Calculated properties

Q: What does r2SCAN give for the (11-26) twin boundary in WC-type MoP?
A: The shortest Mo-Mo contact is 2.77 Å, the minimum Mo–P separation is 2.32 Å and the shortest P-P contact is 2.89 Å.